Relaxed structures from a DFT study of the etch step (*O)2(*SiCl)SiCl + Cl(g) → (*O)(*SiCl)SiCl2 + *O• (Cl• breaking the Si-O back bond, from the Si side; O inserted in two of its back bonds) on Si(100)-(2×1), with one Cl on each dimer atom

They can include metastable forms and reference structures, such as a clean host or a free molecule. Learned potentials proposed many of the starting structures, and made any amorphous part.

A slab (Cl9H16O2Si56, net moment 1 μB), relaxed in r2SCAN+rVV10 with the first 32 atoms held:
83
Lattice="10.8715 0 0 0 10.8715 0 0 0 27.5" pbc="T T F"
H 0.805 0.805 6.004
H 6.24 0.804 6
H 1.913 1.913 6.004
H 7.35 1.914 6
H 3.523 3.523 6.004
H 8.958 3.522 6
H 4.63 4.63 6.004
H 10.068 4.632 6
H 0.804 6.24 6
H 6.241 6.241 6.004
H 1.914 7.35 6
H 7.348 7.348 6.004
H 3.522 8.958 6
H 8.959 8.959 6.004
H 4.632 10.068 6
H 10.066 10.066 6.004
Si 0 0 6.927
Si 5.436 0 6.927
Si 2.718 2.718 6.927
Si 8.154 2.718 6.927
Si 0 5.436 6.927
Si 5.436 5.436 6.927
Si 2.718 8.154 6.927
Si 8.154 8.154 6.927
Si 4.077 1.359 8.286
Si 9.513 1.359 8.286
Si 1.359 4.077 8.286
Si 6.795 4.077 8.286
Si 4.077 6.795 8.286
Si 9.513 6.795 8.286
Si 1.359 9.513 8.286
Si 6.795 9.513 8.286
Si 8.13 0.025 9.642
Si 5.448 2.712 9.642
Si 10.851 2.735 9.638
Si 8.156 5.422 9.645
Si 2.699 5.458 9.641
Si 0.042 8.118 9.639
Si 5.417 8.171 9.646
Si 2.742 10.847 9.649
Si 1.362 1.363 10.926
Si 4.074 4.095 10.936
Si 9.53 9.505 10.892
Si 9.489 4.063 11.05
Si 6.776 6.793 10.954
Si 6.782 1.376 11.063
Si 1.38 6.783 11.09
Si 4.088 9.503 11.084
Si 2.72 2.735 12.249
Si 8.181 8.158 12.228
Si 0.004 10.855 12.227
Si 5.404 5.442 12.305
Si 10.848 5.411 12.428
Si 5.43 0.027 12.466
Si 8.131 2.725 12.472
Si 2.746 8.141 12.505
Si 9.524 1.236 13.68
Si 3.996 1.436 13.729
Si 1.25 3.878 13.679
Si 9.471 6.844 13.696
Si 1.313 9.576 13.704
Si 6.975 9.567 13.665
Si 6.722 4.152 13.752
Si 4.322 6.915 13.81
Si 2.194 0.499 14.939
Si 0.395 2.1 14.894
O 2.014 4.629 14.916
Si 7.69 5.959 14.94
Si 6.16 7.819 14.897
Si 10.427 8.61 14.912
Si 5.052 3.088 15.031
Si 8.746 10.333 14.953
O 3.889 6.215 15.245
Si 3.432 4.722 15.689
Cl 5.885 2.242 16.712
Cl 10.795 2.734 16.791
Cl 0.114 8.062 16.807
Cl 5.675 8.415 16.814
Cl 2.691 0.056 16.874
Cl 8.133 5.476 16.887
Cl 8.361 10.742 16.925
Cl 3.181 4.576 17.678
Cl 3.543 8.01 18.603

A slab (Cl9H16O2Si56, net moment 1 μB), relaxed in r2SCAN+rVV10 with the first 32 atoms held:
83
Lattice="10.8715 0 0 0 10.8715 0 0 0 27.5" pbc="T T F"
H 0.805 0.805 6.004
H 6.24 0.804 6
H 1.913 1.913 6.004
H 7.35 1.914 6
H 3.523 3.523 6.004
H 8.958 3.522 6
H 4.63 4.63 6.004
H 10.068 4.632 6
H 0.804 6.24 6
H 6.241 6.241 6.004
H 1.914 7.35 6
H 7.348 7.348 6.004
H 3.522 8.958 6
H 8.959 8.959 6.004
H 4.632 10.068 6
H 10.066 10.066 6.004
Si 0 0 6.927
Si 5.436 0 6.927
Si 2.718 2.718 6.927
Si 8.154 2.718 6.927
Si 0 5.436 6.927
Si 5.436 5.436 6.927
Si 2.718 8.154 6.927
Si 8.154 8.154 6.927
Si 4.077 1.359 8.286
Si 9.513 1.359 8.286
Si 1.359 4.077 8.286
Si 6.795 4.077 8.286
Si 4.077 6.795 8.286
Si 9.513 6.795 8.286
Si 1.359 9.513 8.286
Si 6.795 9.513 8.286
Si 2.723 0.007 9.649
Si 8.121 0.029 9.646
Si 10.862 2.73 9.648
Si 2.699 5.449 9.642
Si 0.018 8.142 9.617
Si 5.42 8.164 9.634
Si 5.447 2.702 9.654
Si 8.197 5.39 9.65
Si 6.784 6.755 10.904
Si 9.507 9.504 10.898
Si 1.345 1.374 10.981
Si 4.046 4.057 10.954
Si 1.368 6.827 11.029
Si 4.088 9.536 11.03
Si 6.789 1.373 11.094
Si 9.555 4.054 11.103
Si 8.15 8.123 12.193
Si 2.703 2.727 12.349
Si 5.41 5.423 12.256
Si 10.833 10.85 12.257
Si 0.042 5.49 12.443
Si 2.726 8.195 12.402
Si 8.172 2.701 12.509
Si 5.42 10.861 12.471
Si 4.213 6.876 13.609
Si 6.725 4.139 13.72
Si 9.413 6.817 13.675
Si 6.854 9.395 13.657
Si 1.286 9.545 13.684
Si 9.461 1.135 13.774
Si 3.974 1.357 13.783
Si 1.481 4.175 13.776
O 0.473 3.404 14.797
O 2.559 4.866 14.836
Si 7.621 5.941 14.948
Si 5.935 7.686 14.922
Si 10.406 8.543 14.873
Si 2.168 0.394 15.019
Si 5.205 2.926 15.028
Si 8.637 10.16 14.952
Si 0.232 1.854 15.246
Si 3.55 4.258 15.996
Cl 6.23 2.013 16.566
Cl 5.488 8.553 16.734
Cl 0.113 7.932 16.755
Cl 8.148 5.44 16.874
Cl 2.71 10.535 16.866
Cl 8.27 10.318 16.968
Cl 10.426 1.886 17.171
Cl 4.237 5.755 17.169
Cl 2.564 3.049 17.308

A slab (Cl9H16O2Si56, net moment 1 μB), relaxed in r2SCAN+rVV10 with the first 32 atoms held:
83
Lattice="10.8715 0 0 0 10.8715 0 0 0 27.5" pbc="T T F"
H 0.805 0.805 6.004
H 6.24 0.804 6
H 1.913 1.913 6.004
H 7.35 1.914 6
H 3.523 3.523 6.004
H 8.958 3.522 6
H 4.63 4.63 6.004
H 10.068 4.632 6
H 0.804 6.24 6
H 6.241 6.241 6.004
H 7.348 7.348 6.004
H 1.914 7.35 6
H 3.522 8.958 6
H 8.959 8.959 6.004
H 4.632 10.068 6
H 10.066 10.066 6.004
Si 0 0 6.927
Si 5.436 0 6.927
Si 2.718 2.718 6.927
Si 8.154 2.718 6.927
Si 0 5.436 6.927
Si 5.436 5.436 6.927
Si 2.718 8.154 6.927
Si 8.154 8.154 6.927
Si 4.077 1.359 8.286
Si 9.513 1.359 8.286
Si 1.359 4.077 8.286
Si 6.795 4.077 8.286
Si 4.077 6.795 8.286
Si 9.513 6.795 8.286
Si 1.359 9.513 8.286
Si 6.795 9.513 8.286
Si 8.129 0.031 9.647
Si 5.462 2.699 9.647
Si 10.86 2.729 9.637
Si 8.149 5.414 9.639
Si 2.704 5.457 9.639
Si 0.027 8.151 9.623
Si 5.416 8.168 9.648
Si 2.743 10.836 9.662
Si 1.361 1.357 10.942
Si 4.084 4.08 10.931
Si 9.531 9.531 10.909
Si 9.489 4.054 11.033
Si 1.387 6.839 11.036
Si 6.768 6.781 10.95
Si 6.797 1.368 11.097
Si 4.092 9.487 11.105
Si 8.158 8.172 12.199
Si 0.005 0 12.272
Si 2.726 2.73 12.258
Si 5.408 5.416 12.314
Si 10.819 5.501 12.315
Si 5.429 0.008 12.491
Si 8.183 2.708 12.501
Si 2.758 8.104 12.531
Si 1.466 4.242 13.494
Si 9.449 6.865 13.641
Si 6.766 4.143 13.746
Si 6.907 9.461 13.693
Si 1.336 9.571 13.714
Si 9.561 1.24 13.789
Si 3.984 1.43 13.754
Si 4.208 6.727 13.87
O 0.769 3.554 14.811
Si 7.733 5.946 14.948
Si 10.445 8.582 14.876
Si 2.223 0.466 15.008
Si 6.035 7.722 14.965
Si 8.716 10.248 14.964
Si 5.201 2.961 15.05
O 3.52 5.809 15.097
Si 0.381 2.013 15.215
Si 3.999 4.654 16.158
Cl 6.2 1.897 16.509
Cl 8.574 5.361 16.737
Cl 0.177 8.01 16.761
Cl 5.453 8.53 16.769
Cl 2.816 10.818 16.91
Cl 8.354 10.389 16.986
Cl 10.625 2.031 17.157
Cl 2.424 4.059 17.286
Cl 5.336 5.354 17.53

A slab (Cl9H16O2Si56, net moment 1 μB), relaxed in r2SCAN+rVV10 with the first 32 atoms held:
83
Lattice="10.8715 0 0 0 10.8715 0 0 0 27.5" pbc="T T F"
H 0.805 0.805 6.004
H 6.24 0.804 6
H 1.913 1.913 6.004
H 7.35 1.914 6
H 3.523 3.523 6.004
H 8.958 3.522 6
H 4.63 4.63 6.004
H 10.068 4.632 6
H 0.804 6.24 6
H 6.241 6.241 6.004
H 1.914 7.35 6
H 7.348 7.348 6.004
H 3.522 8.958 6
H 8.959 8.959 6.004
H 4.632 10.068 6
H 10.066 10.066 6.004
Si 0 0 6.927
Si 5.436 0 6.927
Si 2.718 2.718 6.927
Si 8.154 2.718 6.927
Si 0 5.436 6.927
Si 5.436 5.436 6.927
Si 2.718 8.154 6.927
Si 8.154 8.154 6.927
Si 4.077 1.359 8.286
Si 9.513 1.359 8.286
Si 1.359 4.077 8.286
Si 6.795 4.077 8.286
Si 4.077 6.795 8.286
Si 9.513 6.795 8.286
Si 1.359 9.513 8.286
Si 6.795 9.513 8.286
Si 2.715 0.025 9.648
Si 8.123 0.024 9.641
Si 5.46 2.688 9.64
Si 2.694 5.447 9.647
Si 0.015 8.125 9.631
Si 5.419 8.173 9.625
Si 10.852 2.741 9.656
Si 8.209 5.391 9.651
Si 4.083 4.06 10.923
Si 6.823 6.794 10.881
Si 9.505 9.507 10.901
Si 1.354 1.408 10.99
Si 4.088 9.555 11.011
Si 6.786 1.354 11.088
Si 9.536 4.047 11.135
Si 1.334 6.781 11.065
Si 10.826 0.004 12.23
Si 5.465 5.446 12.188
Si 8.151 8.142 12.219
Si 2.746 2.751 12.347
Si 2.708 8.222 12.345
Si 8.117 2.703 12.516
Si 5.428 10.848 12.472
Si 0.023 5.411 12.552
Si 4.052 6.732 13.534
Si 1.253 9.538 13.641
Si 9.469 1.179 13.742
Si 6.651 4.14 13.736
Si 9.387 6.809 13.703
Si 6.795 9.35 13.705
Si 3.995 1.357 13.769
Si 1.834 4.398 13.781
O 2.944 5.602 13.996
Si 2.193 0.353 14.948
Si 7.573 5.925 14.947
Si 5.81 7.578 14.924
Si 10.38 8.559 14.871
Si 0.381 1.929 15.038
Si 8.626 10.198 14.956
Si 5.107 2.954 15.09
O 1.903 3.877 15.38
Si 3.289 3.939 16.294
Cl 6.284 2.029 16.513
Cl 0.096 7.961 16.754
Cl 5.544 8.328 16.825
Cl 2.751 10.437 16.766
Cl 10.551 2.403 16.906
Cl 8.063 5.453 16.891
Cl 8.368 10.461 16.98
Cl 3.552 5.806 17.056
Cl 3.009 2.734 17.903
